When Al on Ge's site in free-standing monolayer GeS (puckered) is calculated with rev-vdW-DF2 (remark: a lower bound, as the guest's own compounds aren't counted; not checked against measurements), the formation energy when neutral (Ge-rich, with Al from fcc Al) is -0.56 eV and the formation energy when neutral (S-rich, with Al from fcc Al) is -1.02 eV.

We ran HSE06 on Ga(Mg) in ordered Mg₀.₅Zn₀.₅O (#26) (an ordered alloy) and found that its distance from the Ga atom to its nearest neighbour, O (charge +1) is 1.86 Å and its displacement of the Ga atom from the lattice site (charge +1) is 0.01 Å.

We ran HSE06 on Tc(Al) in α-aluminum(III) oxide (charge +2, spin 1, about C1 symmetry, nucleus: Al with 6 O at 1.79 to 2.12 Å, 2.88 Å from the atom with the most spin) and found that its quadrupole coupling eQVzz/h of ²⁷Al is -3.86 MHz, its field-gradient asymmetry η is 0.46, its net spin on the atom (in its Voronoi cell) is 0.003 electrons, its net s spin on the atom (in its PAW sphere) is 0.001 electrons and its net p spin on the atom (in its PAW sphere) is 0.001 electrons.

We ran RPBE on r2SCAN+rVV10 geometries on an MFM capacitor at V = 0 (film: Pca21 HfO₂ (001), both electrodes: Mo (110)) (8 cation planes thick, bcc Mo strained to fit the film, abrupt single-domain model, polarization counted from cubic fluorite, with 1/2 H added for each outermost cation at its top interface, polarized away from the top interface) (remark: the same calculation in HSE06 missed its lab check) and found that its electron barrier (interface that the polarization points away from) is 1.67 eV, its electron barrier (interface that the polarization points toward) is 2.20 eV, its hole barrier (interface that the polarization points away from) is 2.91 eV and its hole barrier (interface that the polarization points toward) is 2.38 eV.

When a free-standing Hf₀.₅Zr₀.₅O₂ slab (parent phase: polar orthorhombic Pca21, orientation: (100), cation layers: 6) (polar axis c, Hf and Zr in alternate planes, 1×2 cell, bare, doped with 2 Nd for Hf and 1 O vacancy per 51 Å² cell, dopants in the middle layers) is calculated with one-shot HSE06 on r2SCAN+rVV10 orbitals and geometries (remark: not checked against measurements; the doped film is only metastable), the solution energy (taking up hexagonal Nd2O3 and giving off monoclinic HfO2) is 0.671 eV per Nd.

We ran HSE06 on Sn(Si)-P(Si) in alpha-quartz silicon(IV) oxide (#154) (charge 0, spin 1/2, about C1 symmetry, nucleus: O with 2 Si at 1.61 to 1.62 Å, 3.33 Å from the atom with the most spin) and found that its net p spin on the atom (in its PAW sphere) is 0.008 electrons.

When interstitial hydrogen in amorphous tin zinc oxide (Sn:Zn = 1:1) (155-atom sample no. 2) is calculated with HISS + transition-state theory with r2SCAN prefactors (remark: a learned potential made the glass; the activation energy is too high, to judge by measurements on In-Ga-Zn oxides), the log10 of the defect's diffusivity in cm²/s (charge +1, at 100 °C) is -17.8, the log10 of the defect's diffusivity in cm²/s (charge +1, at 200 °C) is -14.4, the log10 of the defect's diffusivity in cm²/s (charge +1, at 300 °C) is -12.2 and the log10 of the defect's diffusivity in cm²/s (charge +1, at 400 °C) is -10.7.

We ran PBEsol with a finer k-mesh on r2SCAN+rVV10 geometries on a shorted capacitor of wurtzite Al0.67Sc0.33N (0001) on Pt(111) and under W-ended WN(0001) (8 cation planes thick, ordered alloy with zigzag chains of the rarer cation, fcc Pt and NiAs-type WN strained to fit the film, abrupt single-domain model, at the bottom electrode) (remark: the same calculation in r2SCAN+rVV10 missed its lab check; includes any change in the interface's bonding) and found that its change in the electron barrier on polarization switching (pointing away from the electrode minus toward it) is -0.40 eV.

When the reaction Si-CH3 + HBr → Si-Br + CH4 of one molecule with one Si-CH3 bond in amorphous porous organosilicate (SiCOH) with a 2:3 molar ratio of methyl groups to silicon (Si₂₇C₁₈O₄₅H₅₄ structural model) (at one 1.84 Å bond picked as typical, with the attacked Si bonded to 3 O and 1 C, and the leaving C to 3 H and 1 Si at angles of 110°, 110° and 112° to the bond) is calculated with PBE0-D3(BJ) on r2SCAN+rVV10 geometries (remark: barely checked against measurements; the glass is a bond-switching model; probably about 0.2 eV too low, to judge by coupled cluster on molecules), the transition-state energy (relative to the free gas and the empty glass) is 1.67 eV and the activation barrier (from the molecule's lowest state beside the bond) is 2.02 eV.

We ran HSE06 on r2SCAN geometries on an In atom (bonded to 5 O; 2.61 Å from the defect) at interstitial H (charge +1; as a hydroxyl; nearest metals In at 2.6 Å, In at 2.7 Å, In at 2.7 Å, Zn at 2.8 Å and In at 2.9 Å) in amorphous In-Zn-O with In:Zn = 2:1 (remark: such values missed their lab check, which had only other elements; a learned potential made the glass; includes a lasting rearrangement of the glass) and found that its quadrupole coupling C_Q of ¹¹⁵In is 156 MHz.

When Os(Zr) in monoclinic zirconium(IV) oxide (charge +2, spin 1, about C1 symmetry, nucleus: Os with 7 O at 1.88 to 2.10 Å, part of the defect and with the most spin) is calculated with DD-PBE0 on HSE06 geometries (remark: transition-metal guests' couplings missed their lab check; much of the isotropic part may be the PAW potential's error; the PAW potential made test molecules' isotropic parts too large; the orbital term is left out, and may be large; the isotropic part lacks core polarization), the isotropic ¹⁸⁹Os hyperfine coupling a is -318 MHz.

When an O atom (neighbours Ga at 1.86 Å (which has 4 O), Zn at 2.02 Å (3 O), Zn at 2.03 Å (5 O), Zn at 2.15 Å (4 O); 2.67 Å from the defect) at an O vacancy (charge 0; the missing O was bonded to 1 Ga and 3 Zn; nearest metals Zn at 1.5 Å, Ga at 1.7 Å, Zn at 2.2 Å, Zn at 2.2 Å and Zn at 3.3 Å) in amorphous Ga-Zn-O with Ga:Zn = 1:2 (1 eV broadening, energy scale calibrated to ZnO's measured peak) is calculated with r2SCAN with half a core hole (remark: not checked against measurements; a learned potential made the glass), the peak cross-section of the O K-edge absorption (1st of 2 peaks) is 1.13 Mb and the peak cross-section of the O K-edge absorption (2nd of 2 peaks) is 1.04 Mb.

We ran HSE06 on an O vacancy (charge +1; the missing O was bonded to 2 Ga and 1 Zn; nearest metals Ga at 1.7 Å, Zn at 1.7 Å, Ga at 2.9 Å, Ga at 3.1 Å and Ga at 3.3 Å) in amorphous 1:4:1 indium-gallium-zinc oxide (remark: not checked against measurements; a learned potential made the glass) and found that its energy relative to the mean of the two neighbouring charge states (positive if this form is never stable) is 0.81 eV.

We ran ωB97X-D3(BJ) on the post-reactive complex for TiHF₃ + AlH₃ → TiH₂F₂ + AlH₂F (ligand exchange, gas phase) (singlet) and found that its Al-F distance (bond that the reaction forms) is 1.82 Å and its Al-F Mayer bond order (bond that the reaction forms) is 0.58.

We ran r2SCAN+rVV10//rev-vdW-DF2 on the elementary step CH₂CHCH* → C₂H₂* + CH₂* on CoSi₂(110) with mixed Co/Si termination (remark: the same calculation in rev-vdW-DF2 missed its lab check) and found that its activation barrier from the adsorbed reactant is 1.18 eV.

When a suspended 1.36 nm diameter [110]-oriented nanowire of zirconium trialuminide (Al₃Zr) (#139) (D023 structure, 48 atoms per repeat, as Al36Zr12, 300 K, current along the wire) is calculated with PBEsol on rescaled r2SCAN geometries (remark: not checked against measurements; functionals differ widely on its moments; its moments gain little, and may vanish with more k-points), the ballistic conductance (Fermi level shifted by -0.2 eV) is 4.77 G₀, the ballistic conductance (Fermi level shifted by -0.1 eV) is 5.09 G₀, the ballistic conductance (Fermi level shifted by +0.1 eV) is 7.17 G₀ and the ballistic conductance (Fermi level shifted by +0.2 eV) is 4.76 G₀.

We ran transition-state theory on HSE06-D3(BJ)//r2SCAN+rVV10 on the etch step H2O2(g) → H2O (near the surface, with no covalent bond to it) + O (on a further Ge and its neighbour Si), with the surface's Ge-Si parted (the first reaction of H2O2 near the Si-Si back bond of (*GeH)(*Si)2SiH) on (100)-oriented Si₀.₅Ge₀.₅ with a 2×1 surface whose dimer atoms each carry one H (near the site: one Si that starts bonded to Si at 2.35, Ge at 2.38, Ge at 2.40 and Ge at 2.41 Å, 1.22 nm² cell) (remark: r2SCAN+rVV10 missed its lab check on barriers; a structure isn't fully relaxed; another bond may react more easily; one random arrangement of the alloy) and found that its log10 of the rate of crossing the barrier in s⁻¹ (from the gas at 1 Torr, per free site, 25 °C) is -10.2, its log10 of the rate of crossing the barrier in s⁻¹ (from the gas at 1 Torr, per free site, 250 °C) is -4.6, its log10 of the rate of crossing the barrier in s⁻¹ (from the gas at 1 Torr, per free site, 600 °C) is -1.4, its log10 of the rate constant of crossing the barrier in s⁻¹ (from the adsorbed state, 25 °C) is -4.4, its log10 of the rate constant of crossing the barrier in s⁻¹ (from the adsorbed state, 250 °C) is 2.7 and its log10 of the rate constant of crossing the barrier in s⁻¹ (from the adsorbed state, 600 °C) is 6.6.

When an ordered monolayer of the carboxylic acid C7H5F9O2 (R-COOH → RCOO* + H*, R = 1H,1H,2H,2H-perfluorohexyl, H* on a surface anion) on bare AlN(101̄0) surface (2.16 molecules per nm², 1 per cell) is calculated with r2SCAN+rVV10 on rev-vdW-DF2 geometries (remark: this kind of calculation missed its lab check; such changes were mostly too negative), the change in work function on coating (the step in the vacuum level, with no band bending) is -0.21 eV.

When the product complex of the gas-phase ligand exchange NiH(tmeda)Cl + SiH4 → NiH2(tmeda) + SiH3Cl (triplet; tmeda: tetramethylethylenediamine) is calculated with ωB97X-D3(BJ) (ωB97X-V for some structures) (remark: a ground state's spin is unsure), the entropy at 298 K and 1 bar relative to the separated reactants is -149.4 J/(mol K).

When a struck Se lattice atom in tungsten(IV) selenide (WSe₂) (2H polytype, bonded to 3 W, 150-atom cell at 0 K, at r2SCAN+rVV10's lattice, kicked about 3° off [0001], 47° from pointing at a bonded neighbour, on a line that passes 0.2 Å from the Se atom 3.3 Å ahead) is calculated with r2SCAN molecular dynamics (remark: not checked against measurements; run without spin, though a magnetic state lies lower), the energy stored in the relaxed damage (after a recoil of 42.8 eV) is 8.15 eV.

When an MFM capacitor at V = 0 (film: Pca21 HfO₂ (001), both electrodes: W (110)) (10 cation planes thick, bcc W strained to fit the film, abrupt single-domain model, polarization counted from cubic fluorite) is calculated with HSE06 band edges on the r2SCAN+rVV10 line-up (remark: this method missed its lab check), the electron barrier (interface that the polarization points away from) is 2.30 eV, the electron barrier (interface that the polarization points toward) is 2.78 eV, the hole barrier (interface that the polarization points away from) is 3.85 eV and the hole barrier (interface that the polarization points toward) is 3.37 eV.

We ran HISS on a near-interface V_In in a pseudomorphic In₀.₅Ga₀.₅As/InP(001) heterostructure (5.1 Å into the In0.5Ga0.5As from interface 1, at a site bonded to 4 As) (remark: one site in one model; the same calculation in HSE06 missed its lab check) and found that its effective correlation energy U (charge -2) is 0.28 eV.

When Vac(O)-C(O) in monoclinic gallium sesquioxide (on the O site with 4 Ga neighbours at a mean 2.01 Å and the O site with 3 Ga neighbours at a mean 1.87 Å, net spin 1 μB at charge -1 and 0 μB at charge -2, in a metastable form at charge -1) is calculated with HISS (remark: one charge is never the lowest (negative U)), the mass-weighted displacement ΔQ between the charge states (-1/-2) is 2.48 amu^½ Å and the largest displacement of an atom between the charge states (-1/-2) is 0.17 Å.

When (Be, Zr)-codoped AlN in the rocksalt structure (16.7% and 16.7% of cation sites, respectively) (stress-free, one quasi-random Al32Be8Zr8N48 cell) is calculated with r2SCAN+rVV10, the volume per cation site is 18.01 Å³.